Crystal	Symmetry	Case	Method	Remark	Result
Ni6NbGe	P-6m2	-	DFT-PBEsol	-	volume 11.4 Å3/atom
AuPd2Zr	I4/mmm	-	r2SCAN-L	-	DOS within ~0.2 eV of EF 0.348 states/eV per atom; average electron speed at the Fermi level 5.666 10⁵ m/s
CoMnLa2Si6	Amm2	-2.25% biaxial strain in the (001) plane	r2SCAN+SOC	-	volume 16.6 Å3/atom
BeHg3S2Te2	R3m	-	DFT-PBEsol	-	B0 53 GPa
RuIn3	P42/mnm	-1% biaxial strain in the (110) plane	DFT-HSE06	-	computed bandgap 0.50 eV
Pt2CuAl2	P3m1	-	optB88-vdW	-	DOS within ~0.2 eV of EF 0.455 states/eV per atom
TlCaO6I	P312	-	r2SCAN+D3(BJ)-ATM	-	formation energy -1.26 eV atom⁻¹
Zn2Cd2SeTe3	Pmm2	-	Stillinger-Weber (force field)	-	lowest zone-center optical phonon frequency (negative if imaginary) 55.82 cm-1
MgYPt2	P4/mmm	-	r2SCAN+SOC	-	formation energy -1.03 eV atom⁻¹
AgScSe2	P3m1	-	DFT-PBEsol	-	hole conductivity effective mass (directional harmonic mean) 0.304 mₑ; Voigt–Reuss–Hill shear modulus 17.38 GPa; isotropic Young's modulus in the Voigt–Reuss–Hill (VRH) scheme 48.03 GPa; c11 93.61 GPa; c12 46.48 GPa
tetragonal IrV	-	+1% biaxial strain in the (100) plane	DFT-r2SCAN	-	lowest zone-center optical phonon frequency (negative if imaginary) 167.8 cm-1
AlCu2Sc3	P4/mmm	on the lattice of Ti3Cu2Al	DFT-PBEsol	-	DOS within ~0.2 eV of EF 0.936 states/eV per atom; direction-averaged Drude plasma frequency 5.326 eV; basal-plane Drude plasma energy ħω_p 5.361 eV; free-carrier plasma energy in the c direction 5.254 eV; orientationally averaged ρλ figure of merit 7.787 10⁻¹⁶ Ω m²; ab-plane ρ × λ 7.671 10⁻¹⁶ Ω m²
WBaO4	P21/m	-	DFT (LDA)	-	energy relative to the I41/a phase 21.05 meV/atom
BiIn2LaTe4	P2/m	+1.2% biaxial strain in the (001) plane	SevenNet-l3i5 (machine-learned potential)	-	volume 37.2 Å3/atom
MgSe	P42/mnm	+1.6% biaxial strain in the (100) plane	GAM	-	low-frequency dielectric constant 7.6
LiFeI4	I-4	-	DFT-r2SCAN	not the ground state	formation energy -0.85 eV atom⁻¹